AgPd₃F₉ [No. 15] by r²SCAN -> Ag 4d orbital occupancy per atom 9.8, normalized first moment of the occupied Ag 4d projected density of states about E_F -1.57 eV, Pd 4d orbital occupancy per atom 8.1, normalized first moment of the occupied Pd 4d projected density of states about E_F -2.93 eV, F 2p orbital occupancy per atom 5.6, normalized first moment of the occupied F 2p projected density of states about E_F -4.48 eV
InGa₄Bi [No. 191] by r²SCAN -> In 5s orbital occupancy per atom 1.4, normalized first moment of the occupied In 5s projected density of states about E_F -3.97 eV, In 5p orbital occupancy per atom 1.3, normalized first moment of the occupied In 5p projected density of states about E_F -4.00 eV, Ga 4s orbital occupancy per atom 1.1, normalized first moment of the occupied Ga 4s projected density of states about E_F -6.29 eV
Ir₄Zn₅Ga [No. 12] by r²SCAN -> Ir 5d orbital occupancy per atom 8.4, normalized first moment of the occupied Ir 5d projected density of states about E_F -2.82 eV, Zn 3d orbital occupancy per atom 10, normalized first moment of the occupied Zn 3d projected density of states about E_F -7.55 eV, Ga 4s orbital occupancy per atom 1.2, normalized first moment of the occupied Ga 4s projected density of states about E_F -8.13 eV
Rb₅AuO₂Se [No. 123] by r²SCAN+rVV10 -> Se 4p orbital occupancy per atom 5.4, selenium 4p band centre (filled states only, valence band top at zero) -1.17 eV
Y₄FeSn [No. 2] by r²SCAN -> Y 4d orbital occupancy per atom 2.1, normalized first moment of the occupied Y 4d projected density of states about E_F -1.48 eV, Fe 3d orbital occupancy per atom 6.7, normalized first moment of the occupied Fe 3d projected density of states about E_F -2.34 eV, Sn 5s orbital occupancy per atom 1.4, normalized first moment of the occupied Sn 5s projected density of states about E_F -7.49 eV
C26H30Co2N16O6 [P-1] by r²SCAN+rVV10 -> Co 3d orbital occupancy per atom 7.3, cobalt 3d band centre (filled states only, valence band top at zero) -2.00 eV, C 2p orbital occupancy per atom 2.6, carbon 2p band centre (filled states only, valence band top at zero) -6.48 eV, O 2p orbital occupancy per atom 4.7, oxygen 2p band centre (filled states only, valence band top at zero) -4.62 eV
LaYAg₂Bi₄ [No. 99] by r²SCAN+rVV10 -> Ag 4d orbital occupancy per atom 9.8, normalized first moment of the occupied Ag 4d projected density of states about E_F -4.87 eV, Bi 6s orbital occupancy per atom 1.7, normalized first moment of the occupied Bi 6s projected density of states about E_F -10.95 eV, Bi 6p orbital occupancy per atom 3.5, normalized first moment of the occupied Bi 6p projected density of states about E_F -2.59 eV
Sc₃Cu₈Ag [No. 156] by r²SCAN -> Sc 3d orbital occupancy per atom 1.9, normalized first moment of the occupied Sc 3d projected density of states about E_F -2.15 eV, Cu 3d orbital occupancy per atom 9.7, normalized first moment of the occupied Cu 3d projected density of states about E_F -3.27 eV, Ag 4d orbital occupancy per atom 9.8, normalized first moment of the occupied Ag 4d projected density of states about E_F -5.23 eV
FeCo₁₄Ni [No. 38] by r²SCAN -> Fe 3d orbital occupancy per atom 6.7, normalized first moment of the occupied Fe 3d projected density of states about E_F -3.18 eV, Co 3d orbital occupancy per atom 7.8, normalized first moment of the occupied Co 3d projected density of states about E_F -2.80 eV, Ni 3d orbital occupancy per atom 8.8, normalized first moment of the occupied Ni 3d projected density of states about E_F -2.48 eV
V₂Fe₃Ge₂ [No. 160] by r²SCAN -> V 3d orbital occupancy per atom 3.9, vanadium 3d band centre (filled states only, valence band top at zero) -2.18 eV, Fe 3d orbital occupancy per atom 7.1, iron 3d band centre (filled states only, valence band top at zero) -1.75 eV, Ge 4s orbital occupancy per atom 1.4, germanium 4s band centre (filled states only, valence band top at zero) -9.66 eV
Zr₂CoAl₃ [No. 194] by r²SCAN -> Zr 4d orbital occupancy per atom 3.1, normalized first moment of the occupied Zr 4d projected density of states about E_F -1.68 eV, Co 3d orbital occupancy per atom 7.9, normalized first moment of the occupied Co 3d projected density of states about E_F -1.81 eV, Al 3p orbital occupancy per atom 2.4, normalized first moment of the occupied Al 3p projected density of states about E_F -3.11 eV
Ba₂ScPuS₆ [No. 14] by r²SCAN+rVV10 -> Ba 5p orbital occupancy per atom 6.0, barium 5p band centre (filled states only, valence band top at zero) -11.79 eV, Sc 3d orbital occupancy per atom 1.7, Pu 6d orbital occupancy per atom 2.8, Pu 5f orbital occupancy per atom 5.0, plutonium 5f band centre (filled states only, valence band top at zero) -1.39 eV
YPd2Ga [Pnma] by r²SCAN -> Y 4d orbital occupancy per atom 1.9, normalized first moment of the occupied Y 4d projected density of states about E_F -2.50 eV, Pd 4d orbital occupancy per atom 9.3, normalized first moment of the occupied Pd 4d projected density of states about E_F -3.26 eV, Ga 4s orbital occupancy per atom 1.2, normalized first moment of the occupied Ga 4s projected density of states about E_F -6.95 eV
Mg₁₆MnAl₁₂ [No. 160] by r²SCAN -> Mn 3d orbital occupancy per atom 5.6, normalized first moment of the occupied Mn 3d projected density of states about E_F -3.40 eV, Al 3p orbital occupancy per atom 3.0, normalized first moment of the occupied Al 3p projected density of states about E_F -3.26 eV
V₆CrCo [No. 200] by r²SCAN -> V 3d orbital occupancy per atom 4.0, normalized first moment of the occupied V 3d projected density of states about E_F -1.69 eV, Cr 3d orbital occupancy per atom 5.2, normalized first moment of the occupied Cr 3d projected density of states about E_F -1.77 eV, Co 3d orbital occupancy per atom 7.8, normalized first moment of the occupied Co 3d projected density of states about E_F -2.17 eV
BaCu₄Ge₂ [No. 65] by r²SCAN -> Ge 4p orbital occupancy per atom 3.6, normalized first moment of the occupied Ge 4p projected density of states about E_F -2.71 eV
LaIrGe [No. 62] by r²SCAN -> Ge 4s orbital occupancy per atom 1.4, normalized first moment of the occupied Ge 4s projected density of states about E_F -8.98 eV, Ge 4p orbital occupancy per atom 2.7, normalized first moment of the occupied Ge 4p projected density of states about E_F -3.24 eV
Co₄MnS₈ [No. 12] by r²SCAN -> Co 3d orbital occupancy per atom 7.6, normalized first moment of the occupied Co 3d projected density of states about E_F -1.95 eV, Mn 3d orbital occupancy per atom 5.3, normalized first moment of the occupied Mn 3d projected density of states about E_F -3.45 eV, S 3p orbital occupancy per atom 4.5, normalized first moment of the occupied S 3p projected density of states about E_F -3.83 eV
MnZrSnO6 [P42nm] by r²SCAN+U -> Sn 5p orbital occupancy per atom 0.8, tin 5p band centre (filled states only, valence band top at zero) -4.29 eV, O 2p orbital occupancy per atom 5.0, oxygen 2p band centre (filled states only, valence band top at zero) -2.66 eV
BiTa₇O₁₉ [No. 188] by r²SCAN -> Bi 6s orbital occupancy per atom 1.9, bismuth 6s band centre (filled states only, valence band top at zero) -7.93 eV, Bi 6p orbital occupancy per atom 1.1, bismuth 6p band centre (filled states only, valence band top at zero) -3.58 eV, Ta 5d orbital occupancy per atom 2.3, tantalum 5d band centre (filled states only, valence band top at zero) -3.87 eV
MnTi₄S₈ [No. 12] by r²SCAN -> Mn 3d orbital occupancy per atom 5.3, normalized first moment of the occupied Mn 3d projected density of states about E_F -3.43 eV, Ti 3d orbital occupancy per atom 2.7, normalized first moment of the occupied Ti 3d projected density of states about E_F -3.46 eV, S 3p orbital occupancy per atom 4.6, normalized first moment of the occupied S 3p projected density of states about E_F -3.79 eV
Ca₂RhZn₃ [No. 194] by r²SCAN -> Rh 4d orbital occupancy per atom 8.9, normalized first moment of the occupied Rh 4d projected density of states about E_F -2.03 eV, Zn 3d orbital occupancy per atom 10, normalized first moment of the occupied Zn 3d projected density of states about E_F -7.30 eV
Mn3Ga2Al2 [C2/m] by r²SCAN -> Al 3p orbital occupancy per atom 2.3, normalized first moment of the occupied Al 3p projected density of states about E_F -4.06 eV
TlSnCl₃ [No. 148] by r²SCAN+rVV10 -> Tl 6s orbital occupancy per atom 1.9, thallium 6s band centre (filled states only, valence band top at zero) -3.17 eV, Tl 6p orbital occupancy per atom 0.8, Sn 5s orbital occupancy per atom 1.9, tin 5s band centre (filled states only, valence band top at zero) -4.22 eV, Sn 5p orbital occupancy per atom 1.4